DFT results

the indium niobium selenide In17NbSe27 (P1) was studied in DFT (r2SCAN), where its formation enthalpy equals -0.67 eV atom⁻¹.
Within DFT (PBEsol), intermetallic Pd5Ga3 (Pbam) is found to have a formation enthalpy of -0.67 eV atom⁻¹.
the nickel platinum silicide NiPtSi (F-43m) was studied in DFT (r2SCAN), where its formation enthalpy equals -0.62 eV atom⁻¹.
Within r2SCAN+U, FeZrF6 (P-1) is found to have a formation enthalpy of -3.47 eV atom⁻¹.
Ge3Si3V10 (Fmm2) was studied in DFT (r2SCAN), where its formation enthalpy equals -0.54 eV atom⁻¹.
intermetallic Th2Co2Tl (Cmmm) was studied in DFT (r2SCAN), where its formation enthalpy equals -0.20 eV atom⁻¹.
Within hybrid DFT (HSE06), LaAgO2 (R-3m) is found to have a formation enthalpy of -2.27 eV atom⁻¹.
the mercury cadmium platinum telluride Hg7Cd24PtTe32 (P-42m) (spin polarisation off) was studied in r2SCAN+rVV10, where its formation enthalpy equals -0.40 eV atom⁻¹.
the zinc molybdenum oxide Zn2Mo3O8 (P63mc) was studied in DFT (r2SCAN), where its formation enthalpy equals -2.00 eV atom⁻¹.
the lead tin telluride Pb3SnTe4 (Pm-3m) was studied in r2SCAN+rVV10, where its formation enthalpy equals -0.43 eV atom⁻¹.
SrY2Se4 (Pnma) was studied in r2SCAN+rVV10, where its formation enthalpy equals -2.28 eV atom⁻¹.
the hafnium zirconium nitride Hf5Zr2N2 (C2/m) was studied in DFT (r2SCAN), where its formation enthalpy equals -0.84 eV atom⁻¹.